ωB97X-V gives the transition state of the gas-phase silylation ReCl5 + Si2H6 → Re(SiH3)Cl4 + SiH3Cl (triplet path) a Re-Cl distance (breaking bond) of 2.53 Å, a Re–Cl Mayer BO (bond being broken) of 0.55, a breaking Si-Si bond distance of 2.34 Å, a Mayer bond index of the cleaving Si–Si bond of 0.78, a r(Re–Si) for the bond being formed of 2.73 Å and a Mayer bond order of the developing rhenium–silicon bond of 0.52.

HSE06 on r²SCAN geometries gives an O atom (bonded to 2 In and 2 Zn; to 2 In and 3 Zn without the defect; 3.85 Å from the defect) at interstitial H (charge -1; as H on metal; nearest metals In at 1.8 Å, Zn at 2.6 Å, In at 3.1 Å, Zn at 3.1 Å and Zn at 3.1 Å) in amorphous In-Zn-O with In:Zn = 1:1 (remark: such values missed their lab check; a learned potential made the glass; usually not the lowest form at this charge) a C_Q(¹⁷O) of 1.68 MHz.

r²SCAN+rVV10 gives one Xe atom in non-crystalline GeS2 (most favorable site in one cell, center to nearest glass atom 2.87 Å before insertion, shortest contact after insertion 3.55 Å for Xe–S, no thermal motion) (remark: a learned potential made the glass) a rigid-host harmonic ω_max of the guest of 70 cm^-1, a 2nd highest harmonic frequency of the guest (host atoms fixed) of 50 cm^-1 and a 3rd highest harmonic normal-mode frequency of the gas species with the glass network fixed of 40 cm^-1.

r2SCAN predicts that an O atom (bonded to 3 Ga; 2.51 Å from the defect) at an O vacancy holding one H (charge -1; as H on metal; the missing O was bonded to 1 In and 2 Ga; nearest metals Ga at 1.6 Å, In at 1.7 Å, Ga at 2.2 Å, Ga at 3.3 Å and In at 3.4 Å) in amorphous In-Ga oxide (In:Ga = 1:5) (remark: not checked against measurements; a learned potential made the glass; metals trap two of the electrons, and in HSE06 such forms are almost never as stable as charge +1; includes a lasting rearrangement of the glass; without the cell's charged background, about 0.2 eV higher per unit of positive charge; with the core hole its sign may differ) has a ΔE_B(O 1s, initial state) with respect to the pristine-film O average of -0.10 eV and an initial-state O 1s core-level binding energy shift relative to the same atom in the defect-free structure of -0.06 eV.

harmonic transition-state theory on RPBE//rev-vdW-DF2 predicts that the reaction SiH2Cl2* → SiH2Cl* + Cl* on Si-terminated PtSi(011) (axes b < a < c) precovered with 6.3 Cl per nm² (surface cell area 1.58 nm²) (remark: the layer rearranges into a higher form than its reference, and a lower one may exist; the surface itself rearranges; the barrier may be too high, as the path starts above the reactants' lowest state) has a common logarithm of the rate constant of the back reaction in s⁻¹ per site, at 300 °C and unit coverages of -1.1.

r²SCAN-D4/SMD//B3LYP-D4 predicts that Al–N oxidation by Br2(aq) in AlN modeled as the Al(OH)2(H2O)-NH2 cluster (stepwise oxidative pathway, 1 M etchant, 3 added explicit waters) (remark: this method missed its lab check; no saddle was found, so a constrained structure stands in for it; includes the metal's uptake of water; the metal may hold too few waters) has a G(TS2) − G(separated reactants) for the Br–Br bond-breaking step at 25 °C of 37.0 kJ mol⁻¹.

rev-vdW-DF2 gives an ordered monolayer of the carboxylic acid C13H10O2 (R-COOH → RCOO* + H*, R = biphenyl-4-yl, H* on a surface anion) on bare (-111) surface of the monoclinic polymorph of ZrO2 (2.25 molecules/nm², 1 per cell) (remark: not checked against measurements) a ΔE_rxn per molecule (vs uncoated surface + gas, negative if favourable) of -2.85 eV and an area-normalised energy of reaction between the uncoated substrate and the vapour (negative when exothermic) of -6.4 eV/nm².

RPBE predicts that Si dangling bond back-bonded to one Ge, one O and one Si near the interface of HfO2/SiO2 on Si0.5Ge0.5(001) pseudomorphically strained to Si (0.7 Å into the Si0.5Ge0.5 from interface 1, the upper (001) face of Si0.5Ge0.5 against SiO2, total charge 0, reaction: among the atoms of Si• + H2S, a step that breaks Ge-Si, Hf-S and S-H and forms Si-H and Si-S) (remark: one path at one site in one model; not checked against measurements) has an initial-state energy, E_IS, with the lone neutral dangling bond and H2S in the gas phase as the energy zero of -0.21 eV and a final-state energy relative to the isolated neutral dangling bond and gas-phase H2S of -0.27 eV.

LDA gives tetragonal P42/nmc HfO2 with Sr and Nb substituting 6.25% and 12.5% of the cations, respectively (stress-free, Hf26Nb4Sr2O64 SQS supercell, one configuration) (remark: not checked against measurements; the tetragonal cell is distorted, and is tetragonal only on average) an average high-frequency dielectric constant ε_∞ of 5.27.

r2SCAN predicts that extra O atom at an interstitial site near the amorphous Al2O3/amorphous SiO2 interface (distance 2.0 Å into a-Al2O3 from interface 1, bonding: 3 Al (charge +2), 4 Al (charge -2), E_F = VBM of a-Al2O3, referenced to O2 molecules) (remark: one site in one model; includes a wider rearrangement of the stack; not converged with the cell's size; not checked against measurements) has a ΔH_f (q = -1) of 1.32 eV.

r²SCAN on HSE06 geometries predicts that H in an interstitial position adjacent to an Al vacancy in θ-Al2O3 (charge 0, spin 1, on the Al site with 4 O at a mean 1.77 Å, about C1 symmetry, nucleus: H with 1 O at 0.97 Å, part of the defect, 6.21 Å from the atom with the most spin) has an A_iso(¹H) of -0.03 MHz, an electron–nuclear dipolar coupling A_dip of ¹H (A∥ = A_iso + 2A_dip) of 1.60 MHz and a N↑ − N↓ in the atom's Voronoi cell of 0.001 electrons.

HSE06 on r²SCAN geometries predicts that an O atom (bonded to 3 In and 1 Zn; 2.96 Å from the defect) at an O vacancy with one H 2.6 Å away (charge -1; as H on metal; the missing O was bonded to 3 In and 1 Zn; the metals nearest to the vacant site are Ga at 1.7 Å, In at 1.7 Å, In at 2.5 Å, In at 2.9 Å and Zn at 3.2 Å) in amorphous phase of In-Ga-Zn-O with 4:1:1 cation stoichiometry (remark: such values missed their lab check; a learned potential made the glass; metals trap two of the electrons, and in HSE06 such forms are almost never as stable as charge +1) has a C_Q(¹⁷O) of 2.26 MHz.